{"compound": "cubic NiAl (nickel monoaluminide)", "space_group": "Pm-3m, #221", "method": "DFT-r2SCAN", "a-axis lattice constant [Å]": 2.862, "lab value": "a = 2.865 Å (B2, powder, mechanically alloyed from Ni-40Al-5Nb-5C, coexisting with NbC, probably Ni-rich)"}
{"compound": "gas-phase reaction ZrCl2 → ZrCl + Cl", "method": "CCSD(T)//PBE0-D3(BJ)", "remark": "not checked against measurements; a ground state's spin is unsure; spin-orbit coupling is treated only roughly", "bond dissociation enthalpy, ΔH_298 [kJ/mol]": 526.1}
{"compound": "Si (elemental silicon)", "system": "Ga-C pair (Ga_Si–C_i), charge 0, spin 1/2, about C2v symmetry, nucleus: Si with 1 C at 1.82 Å and 3 Si at 2.33 to 2.46 Å, 1.82 Å from the atom with the most spin, mean of 2 alike", "method": "DD-PBE0 on HSE06 geometries", "remark": "the isotropic part lacks core polarization", "isotropic part of the ²⁹Si hyperfine tensor [MHz]": 26.2, "anisotropic ²⁹Si hyperfine constant b (A∥ = a + 2b) [MHz]": -0.29}
{"compound": "clean (100)-oriented TiN surface", "system": "MoCl5 adsorbed on a full inhibitor layer of HCOOH (bound by HCOOH → CHO2* + ½ H2; 5.6 per nm²), less one molecule per cell,, surface cell area 1.78 nm²", "method": "transition-state theory on optB88-vdW//r2SCAN+rVV10", "remark": "not checked against measurements; with estimated vibrations", "Arrhenius activation energy of molecular desorption at 400 °C [eV]": 2.34, "log10(k_des/s⁻¹) for molecular desorption at 250 °C": -3.3, "log10(k_des/s⁻¹) for molecular desorption at 400 °C": 1.7, "log10(k_des/s⁻¹) for molecular desorption at 550 °C": 4.9}
{"compound": "the reaction cyclo[CH2CH2CH2CHCH]* → cyclo[CH2CH2CHCHCH]* + H* on Al-terminated Al3Ti(110)", "method": "optB88-vdW//rev-vdW-DF2", "remark": "not checked against measurements", "reaction energy at infinite separation of the adsorbed species [eV]": 0.24}
{"compound": "amorphous indium gallium zinc oxide with an atomic ratio of In:Ga:Zn = 5:1:3", "system": "O atom (bonded to 1 In and 3 Zn; 2.77 Å from the defect) at an O vacancy holding one H (charge -1; as H on metal; the missing O was bonded to 3 In and 1 Zn; nearest metals In at 1.9 Å, Zn at 2.3 Å, In at 2.3 Å, In at 2.5 Å and In at 3.7 Å)", "method": "LAK on r2SCAN geometries", "remark": "such values missed their lab check; a learned potential made the glass; it may ionize in a larger cell; metals trap two of the electrons, and in HSE06 such forms are almost never as stable as charge +1", "NQCC C_Q for ¹⁷O [MHz]": 2.75}
{"compound": "InGaZnO4 in a low-density amorphous state at 5.53 g/cm³", "system": "O atom (bonded to 2 In and 2 Ga; 3.37 Å from the defect) at an O vacancy (charge +2; the missing O was bonded to 2 In and 1 Ga; nearest metals In at 2.4 Å, In at 2.5 Å, Ga at 2.9 Å, Ga at 3.0 Å and Zn at 3.1 Å)", "method": "HSE06 on r2SCAN geometries", "remark": "such values missed their lab check; a learned potential made the glass", "NQCC C_Q for ¹⁷O [MHz]": 3.46}
{"compound": "gaseous AsMe2(NCO)⁻", "system": "doublet, in loosely held pieces, anion of: (isocyanato)dimethylarsine", "method": "ωB97X-D3(BJ)", "zero-point vibrational energy (ZPVE) [eV]": 2.319}